{"compound": "SiHCl3 adsorbed on Ru/Si-terminated CsCl-type RuSi(110) precovered with 16.5 Ru per nm²", "system": "0.97 nm² cell", "method": "RPBE//rev-vdW-DF2", "remark": "the same calculation in rev-vdW-DF2 missed its lab check on clean surfaces; the program warned about an electronic state; an adsorbed state may be short-lived; it may split as it lands", "adsorption energy, with more negative values meaning stronger binding [eV]": 0.37}
{"compound": "fluorinated α-Al2O3(0001) with 15.3 F/nm²", "system": "ligand transfer F* + GaCl3 → Cl* + GaFCl2, which hands Cl to a top Al atom (originally bonded to 3 O and 3 F), 1.37 nm² cell", "method": "RPBE//r²SCAN+rVV10", "remark": "r2SCAN+rVV10 missed its lab check on barriers; a surface atom is also pulled from its site", "activation energy E_a, referenced to the adsorbed state [eV]": 2.17, "transition-state energy vs. reactants at infinite separation [eV]": 2.37, "reverse activation energy from the adsorbed products [eV]": 0.38}
{"compound": "ZrC", "space_group": "Fm-3m", "system": "dissolved Si, rich limits set by the pure elements or spontaneous vacancies, ignoring other compounds", "method": "r2SCAN", "remark": "not checked against measurements", "Q_int (equilibrium, Zr-rich, from the most stable site) [eV]": 5.46, "Q_int (equilibrium, C-rich, from the most stable site) [eV]": 4.32}
{"compound": "an O vacancy in amorphous In-Mg-Zn oxide (In:Mg:Zn = 3:1:2)", "method": "HSE06", "remark": "a learned potential made the glass; probably too shallow; leaves out levels buried in the valence band; some of its traps are shallow in r2SCAN, and may ionise in a larger cell", "standard deviation across sites of the occupied Kohn–Sham defect state energy, in the 0 charge state [eV]": 0.35}
{"compound": "Co", "space_group": "Fm-3m", "system": "in shear on (111) along [11-2], other stresses relaxed", "method": "PBEsol", "remark": "past the first instability in PBEsol", "strain perpendicular to the slip plane at a shear strain of 10.5% [%]": 0.3, "strain perpendicular to the slip plane at a shear strain of 12.2% [%]": 0.3, "strain perpendicular to the slip plane at a shear strain of 14% [%]": 0.3, "strain perpendicular to the slip plane at a shear strain of 15.7% [%]": 0.4, "strain perpendicular to the slip plane at a shear strain of 17.5% [%]": 0.4, "strain perpendicular to the slip plane at a shear strain of 21% [%]": 0.4}
{"compound": "amorphous In-Ga-Zn-O (In:Ga:Zn = 2:1:3)", "system": "In atom (bonded to 5 O and 1 H; to 5 O without the defect; 1.88 Å from the defect) at interstitial H (charge -1; as H on metal; nearest metals Zn at 1.9 Å, In at 1.9 Å, Zn at 2.1 Å, Zn at 2.2 Å and In at 3.4 Å)", "method": "r2SCAN", "remark": "not checked against measurements; a learned potential made the glass; usually not the lowest form at this charge; includes a lasting rearrangement of the glass; without the cell's charged background, about 0.2 eV higher per unit of positive charge; with the core hole its sign may differ", "initial-state chemical shift of the In 1s binding energy from its mean in the defect-free film [eV]": -0.29, "defect-induced initial-state shift in the In 1s binding energy of the same atom [eV]": -0.45}
{"compound": "amorphous Ga-Zn mixed oxide with a molar Ga-to-Zn ratio of 1:5", "system": "H atom (of a hydroxyl; nearest O at 0.970 and 2.86 Å; its O has Zn at 2.06 Å (which has 4 O), Zn at 2.14 Å (5 O), Ga at 2.15 Å (5 O)) at interstitial H (charge +1; as a hydroxyl; nearest metals Zn at 2.5 Å, Zn at 2.5 Å, Ga at 2.7 Å, Zn at 2.9 Å and Zn at 3.3 Å)", "method": "r2SCAN", "remark": "such values missed their lab check, which had only other elements; a learned potential made the glass", "²H quadrupole coupling C_Q (eQV_zz/h) [MHz]": 0.296, "electric-field-gradient (EFG) asymmetry η": 0.02}
{"compound": "As vacancy in the interfacial region of pseudomorphic Al0.25Ga0.75As on GaAs(001)", "system": "6.4 Å into the GaAs from interface 1, at a site bonded to 4 Ga", "method": "HSE06", "remark": "one site in one model; a metastable level; the defect moves or rebonds away from this site; not converged with the cell's size; this method missed its lab check", "position of the vertical -2 → -3 level above the top of the valence band of GaAs [eV]": 0.99, "E_rel (q: -2 → -3, after the vertical transition) [eV]": 0.27, "position of the vertical -3 → -2 level above the top of the valence band of GaAs [eV]": 0.57, "E_rel (q: -3 → -2, after the vertical transition) [eV]": 0.15, "1D configuration coordinate offset ΔQ, charge states -2/-3 [amu^½ Å]": 3.5}